Simulation summary

Crystal  Case  Functional  QTAIM charge of the reacting Ta atom in the transition state [e]  QTAIM charge of the reacting S atom in the transition state [e]  QTAIM charge of the reacting F atom in the transition state [e]
uncovered Ta(110) surface  etch step SF6(g) → F (on 2 Ta) + 4 F (each on 3 Ta) + SF (on 4 Ta) (SF6 breaking its S-F bond), 1.23 nm² surface cell  r2SCAN+rVV10  0.02  3.82  -0.69